Computed values

1. diffusion of the pair of substitutional Cu and a vacancy on Si sites along the (110) twin boundary in MnP-type NiSi: RPBE (remark: not checked against measurements; a path might leave an antisite behind) migration barrier E_m, [001] direction 1.52 eV, migration barrier E_m, [1-10] direction 1.52 eV, minimum migration barrier over directions, relative to the bulk value 0.49 eV, migration barrier in the easiest direction minus the bulk's, plus the segregation energy -0.72 eV
2. zinc-blende GaP (F-43m), Zn migration by the interstitial mechanism, path: the lowest for long-range travel, charge +2: DFT-PBEsol (remark: not checked against measurements) migration energy 0.59 eV, migration volume ΔV_m = ∂E_m/∂P 0.3 Å^3, dE_m/dε for in-plane biaxial strain, (001) plane (ε > 0 in tension) -2 meV/%, smallest signed change in migration barrier per unit tensile strain over all orientations, uniaxial stress along [110] -9 meV/%, (∂E_m/∂ε)_max over orientations, uniaxial stress along [110], tension positive 7 meV/%
3. AlNTi2 (P6_3/mmc), vacancy-mediated Hf diffusion, substitutional on the Al site, paired with V_Al: PBEsol on r2SCAN geometries (remark: not checked against measurements; an upper bound; activation energies built on it missed their lab check) activation energy for migration within the (001) plane 0.80 eV, highest saddle-point energy for solute jumps, relative to the most stable solute–vacancy pair 0.50 eV
4. NTi (Fm-3m), vacancy-mediated Ca diffusion, substitutional on the Ti site, paired with V_Ti: DFT-r2SCAN (remark: not checked against measurements; activation energies built on it missed their lab check) migration energy for three-dimensional diffusion 3.70 eV, highest saddle-point energy for solute jumps, relative to the most stable solute–vacancy pair 3.19 eV
5. NbSi2 (P6222), V migration by the interstitial mechanism: RPBE on r2SCAN geometries (remark: not checked against measurements) migration energy for three-dimensional diffusion 1.06 eV, highest saddle-point energy along the V diffusion path relative to bulk V 4.31 eV
6. RuTi (Pm-3m), vacancy-mediated Mn diffusion, substitutional on the Ru site, paired with V_Ru: DFT-r2SCAN (remark: not checked against measurements; an upper bound; activation energies built on it missed their lab check) migration energy for three-dimensional diffusion 4.20 eV, highest saddle-point energy for solute jumps, relative to the most stable solute–vacancy pair 2.81 eV
7. IrAl (Pm-3m), Au migration by the vacancy mechanism, on Al's site, paired with a vacancy of Al: RPBE on r2SCAN geometries (remark: not checked against measurements; activation energies built on it missed their lab check) migration energy for three-dimensional diffusion 2.15 eV, highest saddle-point energy for solute jumps, relative to the most stable solute–vacancy pair 2.15 eV
8. Os (P6_3/mmc), vacancy-mediated Ag diffusion, substitutional on the Os site, paired with V_Os: PBEsol on r2SCAN geometries (remark: not checked against measurements) activation energy for migration within the (001) plane 3.22 eV, upper-bound activation energy for migration in three dimensions 3.40 eV, highest saddle-point energy for solute jumps, relative to the most stable solute–vacancy pair 1.63 eV, binding energy of the solute–vacancy pair (positive values mean binding) 0.55 eV